DFT-r2SCAN run on O4 Ta1 V1 (space group P2_1/c), (001) face, 10.0 Å thin film finished: ionization potential = 4.9 eV
SOGGA run on La4 Sb1 Te7 (space group P-4m2), substitutional P impurity at the Te site (site 2 of 5), 1 out of 14 finished: density of electronic states g(E) within roughly 0.4 eV on either side of the Fermi level = 0.221 states/eV per atom
DFT-HSE06 run on C1 N3 Nb2 V2 (space group P3m1), neutral C vacancy, 32 atoms per supercell finished: density of electronic states g(E) within roughly 0.4 eV on either side of the Fermi level = 0.289 states/eV per atom
DFT-r2SCAN run on Mo3 S5 Te3 Zr1 (space group P3m1) finished: density of electronic states g(E) within roughly 0.4 eV on either side of the Fermi level = 0.202 states/eV per atom, near-EF spin polarization = 27.49 %, maximum local spin moment = 0.330 Bohr magnetons
optB88-vdW run on Al1 Co2 Si2 (space group P-3m1), substitutional Cd impurity at the Al site, 1 out of 9 finished: density of electronic states g(E) within roughly 0.4 eV on either side of the Fermi level = 0.374 states/eV per atom
SevenNet-0 (machine-learned potential) run on Al3 Ga1 In2 N6 (space group R3), neutral N vacancy (site 1 of 4), supercell size: 48 atoms, reference: pure elements finished: ΔEf = 3.8 eV
SG4 run on Al3InO4 (space group Amm2) finished: calculated energy band gap = 2.1 eV
DFT-HSE06 run on Cs1 S2 Sc1 (space group R3m), substitutional N impurity at the S site (site 2 of 2), 1 out of 14 (remark: doubtful: a missing or small moment may come from starting with too little spin, or none) finished: substitutional energy = 4.3 eV
r2SCAN+SOC run on Al2 Rh1 Ru2 Ta1 (space group P4mm), neutral Rh vacancy (site 1 of 2), 48 atoms per supercell finished: density of electronic states g(E) within roughly 0.4 eV on either side of the Fermi level = 0.528 states/eV per atom
HISS run on B1 Ga2 N2 P1 (space group Imm2) finished: calculated smallest direct gap = 2.966 eV
DFT-HSE06 run on delafossite CuInO2 (space group R-3m), Nb substituting for In, 25% Nb (remark: doubtful: the moment doesn't fit the electron count, so bands are partly filled on this k-mesh) finished: calculated width of the largest electronic gap close to EF = 1.013 eV, calculated E_LUMO − E_HOMO = 0.000 eV, total spin moment per cell = 1.778 Bohr magnetons, maximum local spin moment = 1.281 Bohr magnetons
DFT-r2SCAN run on In1 Ir1 O6 Sr2 (space group C2/m) finished: cell length a = 9.819 angstrom, length of lattice vector b = 5.651 angstrom, cell length c = 5.778 angstrom
DFT-r2SCAN run on Ge1 O4 Rh1 (space group Cmmm), (010) face, 12.6 Å thin film finished: work function φ = 7.0 eV
DFT-HSE06 run on IrAl2 (space group P-62m), (10-10) surface, 12.3 Å film finished: work function φ = 4.7 eV
DFT-PBEsol run on C1 Si5 (space group P2/m), substitutional Ga impurity at the Si site (site 3 of 5), 1 out of 20 finished: substitutional energy = 0.5 eV
r2SCAN+rVV10 run on Al1 Co6 Ta1 (space group P-6m2), neutral Ta antisite on the Co site (site 1 of 2), 24 atoms per supercell finished: density of electronic states g(E) within roughly 0.4 eV on either side of the Fermi level = 0.907 states/eV per atom, near-EF spin polarization = -49.03 %, total spin moment per cell = 16.88 Bohr magnetons, maximum local spin moment = 1.395 Bohr magnetons
PBEsol+DMFT run on Ba3 Mn1 O6 Sb2 (space group P-3m1), (10-10) face, 5.0 Å thin film finished: maximum PM-phase persistent d-shell moment = 3.855 Bohr magnetons, largest instantaneous d-electron local moment = 3.959 Bohr magnetons
MACE-MPA-0 (machine-learned potential) run on Cu2 In1 Lu2 (space group P4/mbm), (101) face, 9.8 Å thin film finished: E_surf = 1.1 J m-2
DFT-PBEsol run on Al3 Mg1 Ru2, thin film exposing the (110) face, film thickness ~9 Å, plane indexed on the ordered lattice finished: cell length a = 4.338 angstrom, length of lattice vector b = 9.348 angstrom, average distance from each atom to its closest neighbor = 2.574 angstrom, thickness between the outermost atoms = 7.226 angstrom
DFT (LDA) run on cadmium tin diarsenide (space group P-4m2), neutral Cd antisite on the As site, 32 atoms per supercell finished: calculated E_LUMO − E_HOMO = 0.000 eV
DFT-HSE06 run on Ti1 V2 (space group I4/mmm), (110) face, 8.6 Å thin film finished: work function φ = 4.7 eV
DFT (LDA) run on As1 Cs1 Na2 (space group Pmmn), neutral Na vacancy, supercell size: 32 atoms, reference: pure elements (remark: doubtful: it includes the strain energy of another functional's geometry) finished: ΔEf = 1.1 eV
DFT-r2SCAN run on zinc-blende cadmium(II) selenide, substitutional Pb impurity at the Cd site, 1 out of 16 finished: cell length a = 6.176 angstrom, average distance from the dopant site to its 4 nearest neighbors = 2.916 angstrom, change in average atomic volume = 2.107 %
DFT (LDA) run on Fe2Al (space group I4/mmm), (110) surface, 10.1 Å film finished: density of electronic states g(E) within roughly 0.2 eV on either side of the Fermi level = 0.890 states/eV per atom, near-EF spin polarization = -32.10 %, maximum local spin moment = 2.157 Bohr magnetons
PET-MAD-S 1.6 (machine-learned potential) run on F6 Li2 Te1 (space group P-31m) (remark: without LO-TO splitting) finished: highest optical phonon frequency at Γ = 513 cm^-1
DFT-PBEsol run on Ca1 Cl1 Fe1 O2 (space group C2/m) finished: E_f = -2.0 eV/atom
DFT-r2SCAN run on Cu1 Sr2 (space group I4/mmm), (101) face, 11.0 Å thin film finished: average distance from each atom to its closest neighbor = 2.886 angstrom, vertical distance between the film's topmost and bottommost nuclei = 9.317 angstrom, shortest nearest-neighbor distance = 2.527 angstrom
DFT-HSE06 run on Eu1 Li1 O2 (space group Pnma) finished: net magnetic moment μ = 1.5 Bohr magnetons per atom
DFT-PBEsol run on Rb2LiAlH6 (space group Fm-3m), (110) surface, 8.4 Å film finished: E_surf = 0.4 J m-2
DFT (LDA) run on Mg1 Mo3 S4 (space group P-1), substitutional Sc impurity at the Mg site, 1 out of 4 (remark: doubtful: it includes the strain energy of another functional's geometry) finished: substitutional energy = -1.0 eV
r2SCAN+rVV10 run on Fe1 Nb6 Sn1 (space group Pm-3), substitutional Pb impurity at the Sn site, 1 out of 4 (remark: doubtful: the cells may be in different spin or electronic states, so their differences needn't come from the stated change) finished: density of electronic states g(E) within roughly 0.4 eV on either side of the Fermi level = 0.918 states/eV per atom
DFT-HSE06 run on Ca1 Co1 P2 Rh1 (space group I-4m2), neutral Rh antisite on the Co site, supercell size: 25 atoms, reference: pure elements (remark: doubtful: it includes the strain energy of another functional's geometry) finished: ΔEf = -1.1 eV